DFT results

an O vacancy with added 2 H near the interface of amorphous HfO2 on amorphous InGa3Zn2O8, 5.8 Å into the amorphous HfO2 from interface 1
functional: r²SCAN
remark: one site in one model; shallow levels aren't counted; the passivant doesn't stay bonded at the defect
only stable charge state within the gap of amorphous InGa3Zn2O8: 4 e